Calculated properties

- O-vacancy defect near the interface of an amorphous HfO2 film on amorphous In3GaZn2O8, a-In3GaZn2O8 side, 6.6 Å from interface 2, local coordination 1 Ga + 1 In + 1 Zn: HISS (remark: one site in one model; a metastable level in HSE06; the defect moves or rebonds away from this site; a nearby site is lower; a lower state of another sort isn't counted; the same calculation in HSE06 missed its lab check) defect level (+1/0) above E_V of a-In3GaZn2O8 1.59 eV
- V_O with added N near the a-Al2O3/a-In3GaZn2O8 interface, 0.4 Å into the a-In3GaZn2O8 from interface 1: HSE06 (remark: one site in one model; this method missed its lab check) defect level (+1/0) above E_V of a-In3GaZn2O8 1.11 eV